Simulation summary

| compound | case | theory | remark | result |
|---|---|---|---|---|
| bare Ru(0001) slab | reaction Hf(NMe2)4 → Hf(NMe2)3* + NMe2* (Hf(NMe2)4 = tetrakis(dimethylamido)hafnium) at a full inhibitor layer of benzaldehyde (bound by benzaldehyde → C7H5O* + ½ H2; 2.5 per nm²), cell footprint 1.57 nm² | rev-vdW-DF2//r²SCAN+rVV10 | not checked against measurements; the inhibitors move aside, over an unknown barrier | energy change of reaction from isolated reactants to adsorbed products 0.33 eV |
| the reaction HCOOH* + Cl* → HCOO* + HCl* on Mo(321) | - | r²SCAN+rVV10//rev-vdW-DF2 | not checked against measurements | ΔE_rxn (species adsorbed separately) 1.51 eV |
| the reaction CH3NH* → CH3* + NH* on Cu(111) | - | rev-vdW-DF2 | not checked against measurements | ΔE_rxn (species adsorbed separately) 0.48 eV |
| NH2N* → NHN* + H* on Rh(211) | - | optB88-vdW//rev-vdW-DF2 | not checked against measurements | ΔE_rxn (species adsorbed separately) -0.46 eV |
| otherwise H-covered 4H-SiC(000-1) | reaction NH2* → NH* + H* (decomposition of an adsorbed fragment; the group's H moves to a surface C atom that is two bonds from its site) at two neighbouring top atoms (C-NH2 and bare C), 0.98 nm² cell | rev-vdW-DF2//r²SCAN+rVV10 | not checked against measurements | reaction energy -0.36 eV |
| dissociation of adsorbed MoO(OH)Cl2 into MoO2Cl2* and H* on Si-terminated t-MoSi2(112) (tetragonal) | - | RPBE//rev-vdW-DF2 | this method puts whole depositions too far uphill | ΔE_rxn (species adsorbed separately) -0.31 eV |
| methyl-functionalized amorphous SiO2 (model of SiOCH) with 2.8 Si-CH3/nm² and 1.4 OH/nm² | reaction O-[C3H9Si]* + RuCp2 → O-Ru(C5H5)* + [C3H9Si]C5H5 (RuCp2 = bis(cyclopentadienyl)ruthenium) at a full inhibitor layer of (dimethylamino)trimethylsilane (bound by SiMe3(NMe2) + H* → SiC3H9* + C2H7N; 0.7 per nm²), cell footprint 1.45 nm² | r²SCAN+rVV10 | not checked against measurements; one patch of a glass that a learned potential made; the slab may have a lower form | energy change of reaction from isolated reactants to adsorbed products 2.51 eV; reaction energy from the separated reactants to the separated products 3.48 eV |
| the reaction Ir(CH2CHCH2)3* + O* → Ir(CH2CHCH2)2(CH2CCH2)* + OH* on Ir(111) | - | optB88-vdW//rev-vdW-DF2 | this method puts whole depositions too far uphill | ΔE_rxn (species adsorbed separately) -2.50 eV |